Simulation summary

[DFT (r2SCAN)] BaO6TeW [P3]: bulk modulus = 48 GPa
[DFT (PBEsol)] Au3S3TaTe [R3m]: bulk modulus = 38 GPa
[AM05] Zr2BiAs [R-3m]: bulk modulus = 104 GPa
[DFT (PBEsol)] FHLa2S2 [Ama2]: bulk modulus = 90 GPa
[MACE-MPA-0 (machine-learned potential)] C5Si3TiV [P3m1]: bulk modulus = 175 GPa
[DFT (r2SCAN)] niobium iridium silicide NbIrSi [Pnma]: bulk modulus = 262 GPa
[N12] PoY [P6_3/mmc]: bulk modulus = 55 GPa
[PET-MAD-S 1.6 (machine-learned potential)] LaCdPS [R-3m]: bulk modulus = 58 GPa
[PET-OMat-S (machine-learned potential)] Ba3Sn2Ge2 [Immm]: bulk modulus = 29 GPa
[DFT (PBEsol)] zinc aluminum gallium oxide Zn4AlGaO7 [P6_3/mmc]: bulk modulus = 169 GPa
[DFT-LDA] Cr-Co-Fe compound CrCoFe6 [I4/mmm] (remark: doubtful): bulk modulus = 251 GPa
[vdW-DF2] SSc2Se2 [R3m]: bulk modulus = 32 GPa
[EAM (force field)] Zr-Fe-Ni compound ZrFeNi6 [P4/mmm]: bulk modulus = 162 GPa
[DFT (r2SCAN)] Pt-Ni compound Pt2Ni [Cmcm], on the lattice of Ir2Ni: bulk modulus = 334 GPa
[hybrid DFT (HSE06)] radium tin chloride RaSnCl6 [R-3]: bulk modulus = 16 GPa
[DFT (r2SCAN)] CO2V6 [P-31m]: bulk modulus = 251 GPa